Calculated properties

LiAu3 (Pm-3m), (111) surface, 9.2 Å film
functional: DFT-PBEsol
⟨d_NN⟩: 2.797 Å
height difference between the highest and lowest nuclei in the film: 7.303 Å
minimum interatomic distance: 2.774 Å

rock-salt indium mononitride(001) surface (Fm-3m), 13.9 Å film
functional: rev-vdW-DF2
remark: doubtful
electron work function: 4.50 eV

norsethite BaC2MgO6(11-20) surface (R-3m), 5.0 Å film
functional: HSE06@PBE
E_vac − E_VBM: 7.86 eV

Ba3O9TaTi2 (P2/m), Bi_Ti defect, 1 in 4
functional: DFT-r2SCAN
remark: doubtful: it includes the strain energy of another functional's geometry
energy of substitution: 6.54 eV